Q: What does N12 give for ordered Ta0.25Nb0.75Pt3 (Fmm2) (remark: doubtful: it includes the strain energy of another functional's geometry)?
A: The mixing energy relative to TaPt3 and NbPt3 in the Pmmn structure is -0.189 meV/atom.

Q: What does r2SCANh give for a neutral Hg-on-Zn antisite (site 4 of 4) in HgZn2SeTe2 (P3m1) (36-atom cell)?
A: The calculated widest DOS gap near the Fermi level EF is 0.433 eV and the calculated electronic gap between occupied and empty levels is 0.433 eV.

Task: estimate the DFT (PBEsol) result for the (100) surface plane of LiSr2RuO6 (I4/m) (10.9 Å film).
Answer: net magnetic moment μ 0.10 μB per atom

Task: estimate the r2SCAN+SOC result for the Ni_Au defect in Au2Ag7 (P-31m) (25% Ni).
Answer: electronic DOS in a window of about ±0.4 eV centered on the Fermi energy 0.350 states/eV per atom

Q: What does DFT (PBEsol) give for the Nb_W^× defect (site 2 of 3) in ordered Ta0.2Nb0.8W (P4/mmm) (40-atom cell, from the pure elements)?
A: The energy of formation is 0.16 eV.

Q: What does TASK give for ordered Ba0.75Sr0.25O (Cmmm) (remark: doubtful)?
A: The electron effective mass m* is 0.53 mₑ.

Task: estimate the DFT (PBEsol) result for the (110) surface of MnRhSb (F-43m) (10.6 Å film).
Answer: net magnetic moment μ 1.20 μB per atom

Q: What does DFT (PBEsol) give for Pd4Au3Sn2 (C2/m)?
A: The θD from elastic constants is 216.1 K.